crystal & system & theory & remark & common logarithm of the net per-site reaction rate in s⁻¹ at 150 °C, competition from other reactions ignored & common logarithm of the net per-site reaction rate in s⁻¹ at 250 °C, competition from other reactions ignored & common logarithm of the net per-site reaction rate in s⁻¹ at 350 °C, competition from other reactions ignored \\
\hline
OH-terminated amorphous SiO₂ (4.1 OH nm⁻²) & reaction O-H* + Hf(MeCp)2Me(OMe) → O-Hf(MeCp)2Me* + MeOH (Hf(MeCp)2Me(OMe) = methoxo(methyl)bis(methylcyclopentadienyl)hafnium) at a full inhibitor layer of (dimethylamino)trimethylsilane (bound by SiMe3(NMe2) + H* → SiC3H9* + C2H7N; 2.8 per nm²), less one molecule per cell,, 1.45 nm² periodic slab, gas held at 10 Pa & transition-state theory on ωB97M-V//r2SCAN+rVV10 & not checked against measurements; an unconfirmed saddle; one patch of a glass that a learned potential made; the separated products may be too high; the slab has a lower form; with estimated vibrations & -0.4 & -0.6 & -1.0 \\